F$_6$Fr$_2$KRu (Fm$\bar{3}$m), neutral interstitial Ru, periodic cell with 30 atoms by r2SCAN → D(E) averaged from about 0.4 eV below to about 0.4 eV above E$_F$ 0.205 states/eV per atom, near-E$_F$ spin polarization -81.75 %, net spin magnetic moment per cell 5 μB, maximum site-projected spin moment 2.331 μB
TiCu2 (Cmcm), (100) surface, 15.7 Å film by r2SCAN → D(E) averaged from about 0.4 eV below to about 0.4 eV above E$_F$ 0.824 states/eV per atom
Ni$_4$Si$_2$Zr$_3$ (P31m) by r2SCAN → D(E) averaged from about 0.4 eV below to about 0.4 eV above E$_F$ 0.759 states/eV per atom
IrRuSi$_2$Y (I$\bar{4}$m2), Ru-site Pd, 11.1% Pd doping by r2SCAN → D(E) averaged from about 0.4 eV below to about 0.4 eV above E$_F$ 0.334 states/eV per atom
CaHfP$_4$Y$_2$ (P2/m) by HSE06 → D(E) averaged from about 0.4 eV below to about 0.4 eV above E$_F$ 0.093 states/eV per atom
InIrO$_4$ (P2/c), neutral missing Ir atom, periodic cell with 24 atoms by PBEsol → D(E) averaged from about 0.4 eV below to about 0.4 eV above E$_F$ 0.663 states/eV per atom
CuNbRu (I4mm) by HSE06 → D(E) averaged from about 0.4 eV below to about 0.4 eV above E$_F$ 0.385 states/eV per atom
L12 FeNi$_3$, Ni-site Nb, substituted fraction x = 1/24 by HSE06 → D(E) averaged from about 0.4 eV below to about 0.4 eV above E$_F$ 0.247 states/eV per atom, near-E$_F$ spin polarization -0.28 %, net spin magnetic moment per cell 42.11 μB, maximum site-projected spin moment 3.468 μB
AgCl$_3$Cs (I4/mmm) by rev-vdW-DF2 → D(E) averaged from about 0.4 eV below to about 0.4 eV above E$_F$ 0.254 states/eV per atom
C$_6$Hf$_3$NbTa$_2$ (P$\bar{3}$m1) by r2SCAN → D(E) averaged from about 0.4 eV below to about 0.4 eV above E$_F$ 0.265 states/eV per atom
TiTa2NbCo8 (Pmm2) by WC → D(E) averaged from about 0.4 eV below to about 0.4 eV above E$_F$ 1.513 states/eV per atom, near-E$_F$ spin polarization -14.60 %, maximum site-projected spin moment 0.510 μB
V5InBC (Imm2) by HSE06 → D(E) averaged from about 0.4 eV below to about 0.4 eV above E$_F$ 0.353 states/eV per atom, enthalpy of mixing ΔH$_{mix}$ from the Immm end members V$_5$InC$_2$ and V$_5$InB$_2$ -8.575 meV atom⁻¹